Calculated properties

[DFT (PBE)] ordered Bi2S1.5Te1.5, 2D slab, +3% in-plane uniaxial strain perpendicular to the shortest lattice vector: reciprocal of the direction-averaged inverse hole effective mass = 0.679 m_e
[SevenNet-l3i5 (machine-learned potential)] BaAl2ZrO6 (R32): V/N = 11 Å^3/atom
[RPBE] ordered Sn0.5Ge0.25Si0.25O2 (C2, monoclinic), ε = +3% along [100], all other strain components zero: strain energy per atom = 1.308 meV atom⁻¹, stress along the uniaxial loading direction (positive for tension) = 0.809 GPa
[MACE-MPA-0 (machine-learned potential)] SrCaZrMnO6 (Pmmm) (remark: without LO-TO splitting): top zone-centre optical mode = 777 cm-1
[optB86b-vdW] cesium germanium iodide (R3m, rhombohedral): reciprocal of the direction-averaged inverse hole effective mass = 0.151 m_e
[DFT-LDA] VPtTe4 (P2/m, monoclinic), ε = +1.5% along [001], all other strain components zero: magnetic moment = 0.3 μB per atom
[DFT (PBEsol)] wurtzite cadmium telluride: reciprocal of the direction-averaged inverse hole effective mass = 0.143 m_e [measured: CdTe (F-43m): hole mass 0.72 m_e]
[DFT (PBEsol)] PdNiGeSi (Pm, monoclinic), +0.8% [100] uniaxial strain: V/N = 14 Å^3/atom